| Compound | Functional | Remark | Energy change on segregation from the lowest-energy site in bulk Cu (negative if energetically favourable) [eV] |
|---|---|---|---|
| Ru diffusion along the Σ5 (210)[001] symmetric tilt grain boundary in fcc Cu | RPBE | the same calculation in r2SCAN missed its lab check | 0.03 |